Simulation summary

At the r2SCAN ΔSCF on r2SCAN+rVV10 geometries level, a C atom (bonded to 2 H, C and S) of intact adsorbed BuSH on bare monoclinic HfO2(-111) (coverage 0.76 per nm²) (remark: its lab check passed, but had no case like this) shows an EB(C 1s) (adsorbate-free surface E_vac = 0, calibrated to one experimental line) of 290.78 eV.